Computed values

Sb2AsS2 (space group C2/m) by r2SCAN+rVV10 → minimum As–As interatomic distance 2.43 Å, minimum Sb–S interatomic distance 2.44 Å
orthorhombic CoSe2 (space group Pnnm), (120) surface, ending in half a plane of Co over 2 Se by r²SCAN → local magnetic moment of the topmost Co atoms 0.31 μ_B
Mg₃HgTe₄(100) surface (space group P4̄3m, cubic), top layer a half-occupied layer of Mg, then 2 Te, from the bulk band edges by r2SCAN+rVV10 → CBM depth below vacuum 4.95 eV
delafossite copper gallium oxide, Si incorporated on the Ga sublattice (SiGa) by r2SCAN with HSE06 band edges (remark: further charges may be stable) → transition level ε(+1/0) measured from the VBM 2.38 eV, transition level ε(+1/0) measured down from the CBM 0.07 eV